Calculated properties

formula, functional, remark, ΔrE for separately adsorbed species [eV]
surface reaction Ru(CH3C(CH)C(CH2)CH3)(CO)3* = Ru(CO)3* + CH3C(CH)C(CH2)CH3* at Ru(0001), r2SCAN+rVV10//rev-vdW-DF2, this method puts whole depositions too far uphill, -0.69